{"formula": "outward diffusion of O at the Nb(110) surface", "case": "1.6 O atoms/nm², from its most stable site up to 2.15 Å deep to that on the surface", "xc": "BEEF-vdW on rescaled rev-vdW-DF2 geometries", "overall activation barrier Ea (not ZPE-corrected) [eV]": 0.22}
{"formula": "oxygen in-diffusion at Ru(0001)", "case": "weakest-bound atom of a 5.2 atoms/nm² O adlayer (3 per supercell), from its preferred adsorption site to its preferred subsurface site in the top 2.15 Å, others still adsorbed", "xc": "RPBE on rescaled rev-vdW-DF2 geometries", "remark": "not checked against measurements", "overall activation barrier Ea (not ZPE-corrected) [eV]": 3.96}